zinc-blende SiGe (F-43m), Au on Si's site, an ordered alloy, charge -1, atom: Ge with 3 Si at 2.35 to 2.42 Å and 1 Au at 2.46 Å, 2.5 Å from the defect by r2SCAN ΔSCF (remark: such values missed their lab check; the ground state's spin is unsure; one k-point can split like atoms by about 0.3 eV) -> initial-state Ge 2p binding-energy shift with respect to the pristine crystal -0.34 eV